DFT results

MgHfZn (space group P4/nmm), (100) surface, 6.4 Å film; r²SCAN; electron work function: 3.53 eV